Calculated properties

reaction Ti(N(CH3)2)(NH3)* → Ti(N(CH3)2)(NH2)* + H* on N/Ti-terminated TiN(100)
functional: r2SCAN+rVV10//rev-vdW-DF2
remark: this method puts whole depositions too far uphill
reaction energy for separately adsorbed reactants and products: -1.10 eV

OH-terminated amorphous Al2O3 (7.2 OH nm⁻²), reaction MoCl5 → MoCl4* + Cl* at a full inhibitor layer of bis(dimethylamino)dimethylsilane (bound by SiMe2(NMe2)2 + H* → SiC4H12N* + C2H7N; 1.8 per nm²), less one molecule per cell,, A = 1.11 nm² per cell
functional: rev-vdW-DF2//r2SCAN+rVV10
remark: not checked against measurements; one patch of a glass that a learned potential made; the slab has a lower form
ETS relative to the separated reactants: -0.76 eV
ΔE‡ (from the adsorbed state): 0.73 eV
change in transition-state energy due to the inhibitor (inhibited − uninhibited, most favorable site on each): 0.65 eV
reaction energy to the adsorbed products, relative to the separated reactants: -1.17 eV

monoclinic ZrO2 (space group P21/c), Rh on Zr's site, net spin 0 μB at charge -1 and 1 μB at charge -2
functional: DD-r2SCAN + one-dimensional multiphonon theory with HSE06 coupling
remark: one charge is never the lowest (negative U); such values missed their lab check badly, and real capture can be far faster
electron-capture cross section of the -1 charge state at 300 K, direct multiphonon process: 1.2e-17 cm²

DEZ adsorbed on the clean W(110) surface, non-dissociative adsorption, θ = 0.88 nm⁻²
functional: RPA@PBEsol//r2SCAN+rVV10
remark: not checked against measurements; the RPA's k-mesh may be too coarse; at best metastable, as a reacted form is lower in r2SCAN+rVV10
adsorption energy, defined as E(adsorbate/surface) − E(surface) − E(free adsorbate): -1.61 eV